Simulation summary

MoHfSi in Pnma, No. 62
functional: PBE
formation energy: -0.7 eV per atom

GaInPSb in P3m1, No. 156, (11-20) surface, thickness t = 8.4 Å
functional: PBEsol
E_surf: 0.2 J/m²

C2Si in P3m1, No. 156, (11-20) surface, thickness t = 5.9 Å
functional: Tersoff (force field)
E_surf: 0.7 J/m²

Ga4Se3S in P3m1, Hg substituting for Ga (site 2 of 4), 1 in 16
functional: SevenNet-l3i5+D3(BJ) (machine-learned potential)
substitution energy: 1.3 eV